DFT results

Q: What does DFT (r2SCAN) give for a (010)-oriented Ti₃VC₂N₂ surface (space group No. 8) (4.5 Å thick film)?
A: The surface energy is 3.33 J/m2.

Task: estimate the PET-OMat-S (machine-learned potential) result for TiSnS4 (space group Imma).
Answer: E_form -0.77 eV per atom

Q: What does r2SCAN+rVV10 give for an Al-for-Mo substitution in MoAs₂ (molybdenum diarsenide) (space group No. 12) (substitution level 1/12)?
A: The D(E) averaged from about 0.4 eV below to about 0.4 eV above EF is 0.373 states/eV per atom.

Task: estimate the DFT (PBEsol) result for Zr6Co3RuSn6 (space group P-6).
Answer: D(E) averaged from about 0.4 eV below to about 0.4 eV above EF 0.617 states/eV per atom and formation energy referenced to the P6̄2m phases of Zr₃Co₂Sn₃ and Zr₃Ru₂Sn₃ 3.190 meV per atom

Task: estimate the rev-vdW-DF2 result for a (010)-oriented double perovskite Sr₂YSbO₆ surface (5.9 Å thick film) (remark: doubtful: it includes the strain energy of another functional's geometry).
Answer: surface energy 1.37 J/m2

Q: What does DFT (r2SCAN) give for a (010)-oriented K₂AuAgO₄ surface (space group No. 38) (10.7 Å thick film)?
A: The surface energy is 0.25 J/m2.

Q: What does OFR2 give for α-neptunium?
A: The D(E) averaged from about 0.2 eV below to about 0.2 eV above EF is 2.225 states/eV per atom.

Q: What does DFT (PBEsol) give for a Ni-for-In substitution in rocksalt indium arsenide (substitution level 1/16)?
A: The D(E) averaged from about 0.4 eV below to about 0.4 eV above EF is 0.502 states/eV per atom.